Simulation summary

harmonic transition-state theory on r²SCAN+rVV10//rev-vdW-DF2 predicts that the reaction Al(N(CH3)2)2(Cp)* → Al(N(CH3)2)(Cp)* + N(CH3)2* on Al-terminated Al3Ti(110) (remark: the same calculation in rev-vdW-DF2 missed its lab check on barriers) has a decadic logarithm of the forward rate coefficient in s⁻¹ at 200 °C of 8.5, a decadic logarithm of the forward rate coefficient in s⁻¹ at 300 °C of 9.3, a decadic logarithm of the forward rate coefficient in s⁻¹ at 400 °C of 9.9, a log10 kb (s⁻¹ per site, unit coverages) at 300 °C of 4.3 and a log10 of the reaction probability per gas-surface collision at 300 °C of 0.0.
ωB97X-D3(BJ) gives gaseous FeCl2(CO)4 (name: tetracarbonyldichloroiron) a Fe Hirshfeld charge of 0.00 e, a Hirshfeld charge per Cl atom of -0.27 e and a stockholder (Hirshfeld) charge on each carbon monoxide ligand of 0.14 e.